Calculated properties

Within DFT (r2SCAN), IrMnZrGe (F-43m, No. 216) is found to have a density ρ of 11.49 g/cm^3, a ⟨d_NN⟩ of 2.682 Å, a unit cell dimension a of 6.194 Å and a ⟨d⟩ from the Zr site to its 8 NNs of 2.682 Å.
MoTi3Si2 (Fmm2, No. 42) was studied in DFT (r2SCAN), where its density ρ equals 5.432 g/cm^3, its ⟨d_NN⟩ equals 2.554 Å, its unit cell dimension a equals 4.954 Å, its unit-cell edge length b equals 8.439 Å, its unit cell dimension c equals 8.649 Å and its ⟨d⟩ from the Ti site to its 15 NNs equals 2.955 Å.
Within DFT (r2SCAN), Ga2TaZr3C2 (P-3m1, No. 164) is found to have a density ρ of 7.921 g/cm^3, a ⟨d_NN⟩ of 2.422 Å, a unit cell dimension a of 3.272 Å, a unit cell dimension c of 27.96 Å and a ⟨d⟩ from the Ta site to its 3 NNs of 2.207 Å.
CdGaPTe (R3m) was studied in DFT (r2SCAN), where its density ρ equals 5.283 g/cm^3, its ⟨d_NN⟩ equals 2.530 Å, its unit cell dimension a equals 4.134 Å, its unit cell dimension c equals 21.70 Å and its ⟨d⟩ from the P site to its 4 NNs equals 2.485 Å.
Within DFT (r2SCAN), LaCdPTe (R-3m) is found to have a density ρ of 5.469 g/cm^3, a ⟨d_NN⟩ of 2.893 Å, a unit cell dimension a of 4.467 Å, a unit cell dimension c of 43.22 Å and a ⟨d⟩ from the Te site to its 4 NNs of 3.415 Å.
Within DFT (PBEsol), MgHg3STe3 (R3m, No. 160) is found to have a density ρ of 6.765 g/cm^3, a ⟨d_NN⟩ of 2.706 Å, a unit cell dimension a of 4.490 Å, a unit cell dimension c of 43.91 Å and a ⟨d⟩ from the Mg site to its 4 NNs of 2.768 Å.
Sn2PbMgTe4 (Imma, No. 74) (Imma chemical order, 46% hetero-pairs) was studied in DFT (r2SCAN), where its density ρ equals 6.419 g/cm^3, its ⟨d_NN⟩ equals 3.114 Å, its unit cell dimension a equals 8.947 Å, its unit-cell edge length b equals 8.959 Å and its unit cell dimension c equals 12.64 Å.
NiMn2Si (I4/mmm, No. 139) was studied in DFT (PBEsol), where its density ρ equals 7.503 g/cm^3, its ⟨d_NN⟩ equals 2.400 Å, its unit cell dimension a equals 3.975 Å, its unit cell dimension c equals 11.02 Å and its ⟨d⟩ from the Ni site to its 8 NNs equals 2.420 Å.
VGa (Cmcm) was studied in DFT (PBEsol), where its density ρ equals 7.290 g/cm^3, its ⟨d_NN⟩ equals 2.507 Å, its unit cell dimension a equals 2.698 Å, its unit-cell edge length b equals 9.945 Å, its unit cell dimension c equals 4.098 Å and its ⟨d⟩ from the Ga site to its 2 NNs equals 2.514 Å.
Within DFT (r2SCAN), WCu2S5 (C2/m, No. 12) is found to have a density ρ of 4.520 g/cm^3, a ⟨d_NN⟩ of 2.227 Å, a unit cell dimension a of 11.52 Å, a unit-cell edge length b of 7.289 Å, a unit cell dimension c of 9.745 Å and an angle between the a and c axes of the conventional cell of 122.2 degrees.
Within DFT (r2SCAN), Ga3B3As4Sb2 (P3m1, No. 156) is found to have a density ρ of 5.470 g/cm^3, a ⟨d_NN⟩ of 2.286 Å, a unit cell dimension a of 3.808 Å and a ⟨d⟩ from the Ga site to its 4 NNs of 2.425 Å.
Cu5AgW2Ti2 (P4mm, No. 99) was studied in DFT (r2SCAN), where its density ρ equals 10.44 g/cm^3, its ⟨d_NN⟩ equals 2.594 Å, its unit cell dimension a equals 3.187 Å, its unit cell dimension c equals 13.93 Å and its average distance from the W site to the atoms in its nearest-neighbour shell equals 2.816 Å.
Within DFT (r2SCAN), Sc2Te (P63mc, No. 186) is found to have a density ρ of 4.539 g/cm^3, a ⟨d_NN⟩ of 2.908 Å, a unit cell dimension a of 3.817 Å, a unit cell dimension c of 12.61 Å and a ⟨d⟩ from the Te site to its 6 NNs of 2.910 Å.
Within DFT (PBEsol), Al3Lu9O2 (P-3m1, No. 164) is found to have a density ρ of 9.744 g/cm^3, a ⟨d_NN⟩ of 2.495 Å, a unit cell dimension a of 6.473 Å, a unit cell dimension c of 7.927 Å and an average distance from the Lu site to the atoms in its nearest-neighbour shell of 2.292 Å.
In4NiLa2Ge2 (I4/mmm, No. 139) was studied in DFT (r2SCAN), where its density ρ equals 7.301 g/cm^3, its ⟨d_NN⟩ equals 2.861 Å, its unit cell dimension a equals 4.509 Å, its unit cell dimension c equals 21.05 Å and its ⟨d⟩ from the In site to its 11 NNs equals 3.075 Å.
Within DFT (r2SCAN), Al3SbAs2 (P-3m1, No. 164) is found to have a density ρ of 4.894 g/cm^3, a ⟨d_NN⟩ of 2.653 Å, a unit cell dimension a of 3.768 Å, a unit cell dimension c of 9.729 Å and a ⟨d⟩ from the Sb site to its 6 NNs of 2.901 Å.